We ran HSE06 ΔSCF on r2SCAN geometries on a P vacancy defect neighboring Cd replacing In (Vac_P–Cd_In) in indium phosphide (InP) (charge +2, atom: P with 1 Cd at 2.48 Å and 3 In at 2.53 to 2.57 Å, 2.5 Å from the defect) (remark: such values missed their lab check, which had only other elements; one k-point can split like atoms by about 0.3 eV) and found that its change in phosphorus 2p binding energy from its perfect-crystal value is 0.23 eV.

We ran r2SCAN ΔSCF on Pd replacing Ga (Pd_Ga) in gallium phosphide (GaP) (charge -3, atom: P with 3 Ga at 2.30 Å and 1 Pd at 2.31 Å, 2.3 Å from the defect) (remark: such values missed their lab check, which had only other elements; one k-point can split like atoms by about 0.3 eV) and found that its change in phosphorus 2p binding energy from its perfect-crystal value is -1.35 eV, its P 2p initial-state CLS vs. defect-free bulk is -1.34 eV and its final-state term of the P 2p CLS (referenced to the defect-free bulk) is -0.01 eV.